the reaction Si3H8* → SiH3SiH2SiH2* + H* on Si-terminated CoSi2(111) precovered with 1.8 PF3 per nm², 1.12 nm² cell by RPBE//rev-vdW-DF2 -> reverse barrier referenced to the products adsorbed separately 1.36 eV, apparent activation barrier, referenced to the gas-phase reactant 1.01 eV
solution-phase reaction NH2OH + SiH(SiH3)2(OSiH3) → SiH(ONH2)(SiH3)(OSiH3) + SiH4 (solvent: water), 1 M undissociated species in pure water, implicit solvent only by DLPNO-CCSD(T)/CBS//B3LYP-D4 plus ωB97M-V/SMD solvation (remark: checked against only a few measurements) -> reaction free energy at 25 °C -96.5 kJ/mol
reactant complex of the gas-phase oxidative addition Cu(hfac) + SiH2Cl2 → CuH(SiHCl2)(hfac), singlet; hfac: hexafluoroacetylacetonate by r2SCAN-D4//ωB97X-D3(BJ) (remark: not checked against measurements) -> H − H(separated reactants) at 298 K -84.5 kJ/mol
bulk InF3 (space group R-3c), etch reaction InF3(s) + N2H4(g) → InF3(N2H4)(g) by r2SCAN+rVV10 -> ΔE_overall per atom removed 2.04 eV
the reaction Ti(CH3)Cl* → TiCl* + CH3* on Al-terminated Al3Ti(110) precovered with 5.7 Al(CH3) per nm², 1.4 nm² cell by optB88-vdW//rev-vdW-DF2 (remark: the same calculation in rev-vdW-DF2 missed its lab check on clean surfaces' barriers; the layer has a lower arrangement that the search missed; the saddle has no imaginary mode on a rigid slab; the search may have missed a lower arrangement of the layer) -> Ea from the adsorbed reactant 0.68 eV, coverage-induced shift of the transition-state energy from its clean-surface value, both relative to the gas phase -0.14 eV
hexagonal Ti2AlN (space group P63/mmc), O bound to the Ti vacancy, O coordinated by 3 Al and 1 Ti, vacancy formation energy included, O referenced to O2 gas and removed Ti to elemental Ti by DFT-r2SCAN (remark: not checked against measurements) -> solution energy without ZPE correction -0.33 eV, heat of solution with zero-point correction -0.29 eV
the reaction iPr-amd* → CH3CH(CH3)NCCH3* + CH3CH(CH3)N* on Al/Cu-terminated θ-CuAl2(101), iPr-amd: N,N'-diisopropylacetamidinate by optB88-vdW//rev-vdW-DF2 (remark: the same calculation in rev-vdW-DF2 missed its lab check) -> Ea from the adsorbed reactant 1.12 eV
clean (110) face of SnO2 in the tetragonal rutile structure, etch step *SnF + HF(g) → *SnF-F + H (on 1 O) (HF splitting its H-F bond; once the site has reacted with 1 HF), in-plane cell area of 1.29 nm² by RPBE//r2SCAN+rVV10 (remark: not checked against measurements; a barrierless path may exist; a higher saddle may lie on the way; sensitive to the slab's thickness) -> reaction barrier measured from the adsorbed initial state 0.76 eV, ETS (relative to separated reactants) 0.21 eV, ΔE‡_rev 0.26 eV
hexagonal 2H-MoS2 (P63/mmc) with S sites 2.08% occupied by Sb (7.7×10²⁰ dopants/cm³), ordered uncharged dopants in a bulk layered crystal, r2SCAN+rVV10-optimized lattice of the undoped material, spin-orbit effects ignored by r2SCAN on r2SCAN+rVV10 geometries (remark: the same calculation in HSE06 missed its lab check) -> computed ΔEg on doping (host-like band edges) -0.072 eV
bare W(110) surface, C atom (in CO; bonded to O, and to 4 W of the surface) of the adsorbed product of the step Co(C5H5)(CO)* → Co(C5H5)* + CO* (earlier: CoCp(CO)2 dissociates at its bond to CO), θ = 0.88 nm⁻² by PBEsol ΔSCF on r2SCAN+rVV10 geometries (remark: not checked against measurements; the product may have lower forms) -> C 1s binding energy plus the adsorbate-free surface's work function, minus the 1s binding energy of C bonded to O and Co in gas-phase CoCp(CO)2 -3.01 eV
N2H4(ads) → NH2NH(ads) + H(ads) on Mo(110) at a C6H6 precoverage of 1.1 nm⁻², A = 1.75 nm² by rev-vdW-DF2 (remark: this method missed its lab check on clean surfaces' barriers; any barrier to entering the layer is left out) -> apparent activation barrier, referenced to the gas-phase reactant -1.06 eV
wet-etch step in which aqueous F⁻ breaks the Ge-Si bond of the SiGe cluster model Ge(OH)F2-SiH3, 1 M etchant, 3 more waters treated explicitly, associative channel by ωB97M-V/C-PCM//B3LYP-D4 (remark: this method missed its lab check; ωB97M-V's barriers for Ge and SiGe are far above those from measured etch rates) -> ΔG‡(25 °C, largest rise from reactants or any earlier minimum) 150.0 kJ/mol, log10 of the reaction rate per bond in 1/s from the Eyring equation at 25 °C with 1 M etchant -13.5